First-principles data

| Compound | Space group | Case | Method | Remark | Result | experiment |
|---|---|---|---|---|---|---|
| La2ZnTiO6 | P21/c | (10-1) surface | PBEsol | - | E_surf 1.13 J/m2 | - |
| K2LiCuF6 | Fm-3m | - | r²SCAN+U | - | phonon mean free path at 50% cumulative lattice thermal conductivity at 300 K (BTE, r2SCAN+U) 9.2 nm; four-phonon contribution to the total scattering rate of heat-carrying phonons at 300 K (BTE, r2SCAN+U) 18.7 % | - |
| CsLiZnS2 | I-4m2 | - | phonons at Γ and the response to a field (r²SCAN) | - | static dielectric constant used in AMSET 9.0; ħω_po 26 meV | - |
| (10-10) hexagonal InGaO3 surface | P63/mmc | - | r²SCAN | - | ionization potential 6.18 eV | - |
| (10-10) Sc6CoSb2 surface | P-62m | - | r²SCAN | - | work function 3.34 eV | - |
| Hf4CoGa | P4/mcc | - | r²SCAN | - | bulk modulus B_0 124 GPa | - |
| Sr9Pb3N2 | P-3m1 | - | r²SCAN | - | ΔH_f -0.78 eV atom⁻¹ | - |
| PrSmTe3 | Pnma | - | r²SCAN | 4f moments left out | magnetization M 0.00 Bohr magnetons per atom | - |
| Ti2VMo2 | R-3m | - | r²SCAN+rVV10 | - | cell volume per atom 15.3 Å3/atom | - |
| Li5AsS4Br2 | Amm2 | - | r²SCAN | - | electronic dielectric permittivity ε_el (r2SCAN meta-GGA) 3.96 | - |
| Na2PdS2 | Cmc21 | - | r²SCAN+rVV10 | - | ρ_calc 3.67 g/cm³; formation energy with respect to competing phases -21 meV atom⁻¹; cohesion energy 3.56 eV atom⁻¹ | - |
| Ag3Cd2 | C2/m | (112) surface | r²SCAN | - | work function 4.43 eV | - |
| Cs4ZnP2 | R-3m | - | derived from AMSET without the carriers' screening of phonons (r²SCAN's bands fitted to HSE06's, with spin-orbit coupling), and from the phonons' Boltzmann equation (r²SCAN+U) | - | maximum p-type thermoelectric figure of merit at 600 K (κ_L scaled from 300 K) 0.2671 | - |
| ZnGa2GeN4 | I-42m | - | Boltzmann equation in r²SCAN | - | off-diagonal share of the lattice thermal conductivity at 300 K from r2SCAN Boltzmann transport 0.22 %; max-to-min anisotropy ratio of the phonon thermal conductivity at 300 K from r²SCAN BTE calculations 1.05; lattice contribution to the thermal conductivity along the least conducting axis at 300 K, calculated by solving the BTE with the r²SCAN functional 84.70 W/(m K); mean relative spectral width of the phonon modes at 300 K from Boltzmann transport theory at the r²SCAN level 0.39 %; Tr(κ_L)/3 (r2SCAN, T = 300 K) 86.0 W/(m K) | - |
| BaIn2Sb4 | Pnma | - | r²SCAN | - | lattice thermal conductivity along the a axis at 300 K from the Boltzmann transport equation with r2SCAN 0.69 W/(m K); lattice contribution to the thermal conductivity along b at 300 K (Boltzmann transport, r2SCAN meta-GGA) 1.33 W/(m K); κ_L,c(300 K) from DFT (r2SCAN) + phonon BTE 0.44 W/(m K); phonon mean free path at 50% cumulative lattice thermal conductivity at 300 K (BTE, r2SCAN) 16.6 nm; isotropic average of the lattice thermal conductivity tensor at 300 K without isotopic disorder (phonon Boltzmann equation, r2SCAN meta-GGA) 0.82 W/(m K); τ_4ph⁻¹/τ_tot⁻¹ for heat-carrying modes (r2SCAN-BTE, T = 300 K) 11.4 % | thermal conductivity = 1.7 W/(m K) (298 K, total, ingot sample, p-type), thermal conductivity = 1.7 W/(m K) (polycrystal, 298 K, ingot sample, total, approximate) |
| (110) B2 OsAl surface | - | - | PBEsol | - | E_surf 2.70 J/m2 | - |